{"formula": "Y2Sc5N7", "sg": "C2/m", "case": "(1 0 0) surface plane, 10.2 Å thick", "xc": "HSE06", "theoretical direct band gap [eV]": 1.868}
{"formula": "hexalithium uranate (Li6UO6)", "sg": "R-3m", "case": "(10-11) surface plane, 10.3 Å thick", "xc": "PBEsol", "ionization energy [eV]": 4.74}
{"formula": "Sc5PtAu4", "sg": "P4/mmm", "case": "Mg substituting for Sc (site 2 of 3), 1 in 20", "xc": "r2SCAN", "substitutional energy [eV]": 0.37}
{"formula": "ZrPS", "sg": "C2/m", "case": "point defect Te_S, substituted fraction x = 1/10", "xc": "PBEsol", "DOS within ~0.4 eV of EF [states/eV per atom]": 0.194}
{"formula": "Hf2CrSi2", "sg": "P4/mbm", "case": "neutral O interstitial, 30-atom cell", "xc": "PBEsol+DMFT", "maximum long-time d-shell magnetic moment in the paramagnetic phase [μB]": 1.479, "largest instantaneous d-shell magnetic moment [μB]": 2.385}
{"formula": "NaICl2", "sg": "P63/mmc", "case": "(10-10) surface plane, 3.8 Å thick", "xc": "LDA", "remark": "doubtful: it includes the strain energy of another functional's geometry", "surface energy [J/m^2]": 0.19}
{"formula": "TaSn2S2Se4", "sg": "P3m1", "case": "Cl substituting for S (next to 3 Ta), 1 in 8", "xc": "HSEsol", "remark": "doubtful: the average over energy may be far from the value at the Fermi level itself, and can even change the other way", "DOS within ~0.4 eV of EF [states/eV per atom]": 0.166}
{"formula": "FrRbCu2Te2", "sg": "Cm", "xc": "HSE06", "volume [Å3/atom]": 35.6}
{"formula": "Ga4SiGeTe2", "sg": "I-4", "xc": "PET-OMat-S+D3(BJ) (machine-learned potential)", "aggregate shear-wave velocity VS [km s⁻¹]": 2.366, "elastic Debye temperature θD [K]": 263.9}
{"formula": "Mg2ScPd", "sg": "F-43m", "xc": "LDA", "DOS within ~0.2 eV of EF [states/eV per atom]": 0.869, "⟨vF⟩ [10⁵ m/s]": 3.602}
{"formula": "VPt3Se8", "sg": "P2/m", "case": "neutral point defect Pt_Se (site 1 of 4), 24-atom supercell", "xc": "HSE06", "net magnetic moment of the simulation cell (spin only) [μB]": 3.509, "maximum site-projected spin moment [μB]": 1.960}
{"formula": "Nb5Se4", "sg": "I4/m", "case": "point defect Pb_Nb (7-fold site), substituted fraction x = 1/15", "xc": "SG4", "substitutional energy [eV]": 3.38}